Computed values

We ran DFT-r2SCAN on ordered Mg₀.₂Cd₀.₈S (#119) and found that its electron effective mass m* is 0.19 m0.
When ordered SrAgP₀.₅As₀.₅ (#187) is calculated with DFT-r2SCAN, the electron effective mass m* is 0.04 m0.
We ran DFT (LDA) on ordered AgIn₀.₅Ga₀.₅O₂ (#166) (1/1 SL) and found that its electron effective mass m* is 0.30 m0.
When Bi₂CaLi₄ (#166) is calculated with DFT-r2SCAN, the electron effective mass m* is 0.35 m0.
We ran vdW-DF-C09 on ordered Sn₀.₂₅Si₀.₇₅O₂ (#1) and found that its electron effective mass m* is 1.36 m0.
We ran DFT-PBEsol on LiNbO₈Ta₂ (#8) (remark: doubtful) and found that its electron effective mass m* is 2.45 m0.
When Ba₂Bi₂O₂Se₃ (#12) is calculated with DFT-PBEsol, the electron effective mass m* is 0.33 m0.
When SrZnSi2N4 (I-4) is calculated with DFT-PBEsol, the electron effective mass m* is 0.33 m0.
When At₂Cs₂Na₂O (#139) is calculated with SG4, the electron effective mass m* is 0.25 m0.
When Ca₂F₂OSe₂Zn₂ (#139) is calculated with DFT (LDA), the electron effective mass m* is 0.35 m0.
We ran DFT-r2SCAN on As₂BeGe₂P₂Zn (#1) (remark: doubtful) and found that its electron effective mass m* is 0.39 m0.
When HMgNSr (#160) is calculated with DFT-PBEsol, the electron effective mass m* is 0.49 m0.
We ran DFT (LDA) on ordered MgSn₀.₅Si₀.₅N₂ (#82) and found that its electron effective mass m* is 0.28 m0.
When ordered Ga₀.₈Al₀.₂Sb (#44) is calculated with DFT-r2SCAN, the electron effective mass m* is 0.04 m0.
When ordered Ga₀.₅Al₀.₅P₀.₂₅Sb₀.₅As₀.₂₅ (#5) is calculated with DFT-PBEsol (remark: doubtful), the electron effective mass m* is 0.13 m0.
We ran TASK on As₅Ga₄In₂P (#25) and found that its electron effective mass m* is 0.07 m0.
When FeINaO₆ (#149) is calculated with DFT-r2SCAN (remark: doubtful), the electron effective mass m* is 4.12 m0.
When Pb₃S₄Zn (#38) is calculated with DFT (LDA) (remark: doubtful: the gap is so narrow that the bands may be inverted), the electron effective mass m* is 0.15 m0.
We ran WC on BeZnTe2 (Pmc21) and found that its electron effective mass m* is 0.32 m0.
We ran DFT-PBEsol on Al₃As₂P (#186) and found that its electron effective mass m* is 0.38 m0.
When ordered Ga₀.₅Al₀.₅N (#156) is calculated with GLLB-SC, the electron effective mass m* is 0.25 m0.
When ordered Mg₀.₅Zn₀.₅S₀.₈₇₅Se₀.₁₂₅ (#156) is calculated with DFT-r2SCAN, the electron effective mass m* is 0.22 m0.
When potassium gallium disulfide (#140) is calculated with HISS, the electron effective mass m* is 0.42 m0.
When Lu₄O₄S₃ (#38) is calculated with DFT-HSE06, the electron effective mass m* is 0.32 m0.
We ran DFT-r2SCAN on I₂K₂LiORb (#107) and found that its electron effective mass m* is 0.39 m0.
We ran mBJ on ScYAl2N4 (P2/m) and found that its electron effective mass m* is 0.45 m0.
When IrLiS₂ (#164) is calculated with DFT-PBEsol (remark: doubtful), the electron effective mass m* is 0.41 m0.
When Ge₃SeTe₂ (#15) is calculated with DFT (LDA) (remark: doubtful: the gap is so narrow that the bands may be inverted), the electron effective mass m* is 0.12 m0.
When half-Heusler TiIrAs (F-43m) is calculated with mBEEF, the electron effective mass m* is 0.21 m0.
We ran r2SCAN+D3(BJ)+SOC on HfZrSn2S8 (Cm) (remark: doubtful) and found that its electron effective mass m* is 0.62 m0.
We ran DFT-PBEsol on GeIn₂MgN₄ (#121) and found that its electron effective mass m* is 0.11 m0.
When GeSi₅Sn₆ (#8) is calculated with DFT-PBEsol (remark: doubtful: it relaxed to a cell whose proportions differ from the given one's by over 8%), the electron effective mass m* is 0.12 m0.